crystal; symmetry; case; functional; remark; thermoelectric power at 300 K and a carrier density of 1e+18 cm⁻³ [μV K⁻¹]; thermoelectric power at 300 K and a carrier density of 1e+19 cm⁻³ [μV K⁻¹]; thermoelectric power at 300 K and a carrier density of 1e+20 cm⁻³ [μV K⁻¹]; thermoelectric power at 300 K and a carrier density of 1e+21 cm⁻³ [μV K⁻¹]
Ca3Ti2O7; I4/mmm; p-type transport; r²SCAN + spin-orbit coupling; -; 616; 418; 223; 70
ordered CdTe0.8Se0.2; P3m1; p-type transport; HSE06 + spin-orbit coupling; -; 328; 145; 71; 29
Ag3TaSe2S2; Cmm2; electrons in the conduction band; HSE06 + spin-orbit coupling; -; -589; -395; -226; -79
Al5C3N; P63mc; electrons in the conduction band; r²SCAN + spin-orbit coupling; The undoped crystal's own electrons and holes change the coefficient by 10 μV/K or more up to 10¹⁸ per cm³ at 900 K, and the second set's often at heavier doping and lower temperature too. Those values hang on the gap, and on giving electrons and holes the same relaxation time. r2SCAN usually makes a gap too narrow. HSE06 gives these bands a gap of 1.62 eV; -481; -286; -118; -26